Simulation summary

Q: What does HSE06 (partly with r2SCAN force constants) + T-matrix and Boltzmann transport give for Se on C's site in 4H-SiC [P63mc] (4H polytype, hexagonal (h) C site, neutral, averaged over directions) (remark: the same calculation in r2SCAN missed its lab check; from a small supercell, whose images affect the defect strongly)?
A: The lattice thermal conductivity at 300 K for a defect concentration of 1 × 10¹⁷ cm⁻³ is 468 W/m·K, the lattice component of the thermal conductivity at 300 K with 1 × 10¹⁸ defects per cm³ is 442 W/m·K, the lattice thermal conductivity at 300 K for a defect concentration of 1 × 10¹⁹ cm⁻³ is 338 W/m·K and the lattice thermal conductivity at 300 K for a defect concentration of 1 × 10²⁰ cm⁻³ is 175 W/m·K.